First-principles data

* Mo(110) (clean surface), surface Mo atom (bonded to 10 Mo, and to N of the adsorbate; 0.1 Å above the adsorbate-free surface's top heavy atom; one of 5 alike) beside reacted W(NtBu)2(NMe2)2 (split into C10H24N3W (on Mo) and C2H6N (on Mo)), adsorbate coverage of 0.65 per nm²: r2SCAN on r2SCAN+rVV10 geometries (remark: other products may be lower) ground-state QTAIM charge of Mo 0.21 e, Bader charge of Mo with the core hole (hole charge included) -0.22 e, highest minus lowest initial-state Mo 3d5/2 core-level shift (CLS) among like atoms 0.23 eV
* 2H-MoS2 in P63/mmc, phosphorus–carbon defect pair (P_S–C_S), 2H polytype, at the measured lattice, charge -1, atom: Mo with 1 C at 2.01 Å, 4 S at 2.38 to 2.39 Å and 1 P at 2.43 Å, 2.0 Å from the defect: r²SCAN Mo Bader charge q (ground state) 1.26 e, shift in the QTAIM atomic charge of Mo from its value in the defect-free crystal 0.00 e